Calculated properties

H interstitial in the interfacial region of HfO2 on In-terminated (001) InAs, 6.2 Å into the InAs from interface 1, the upper cation-terminated (001) face of InAs against HfO2, bonded to 1 As at charge +1, bonded to 1 In at charge -1; HSE (remark: one site in one model; this method missed its lab check); isotropic In-115 hyperfine coupling constant of the atom with the largest spin density, charge state 0 4112.2 MHz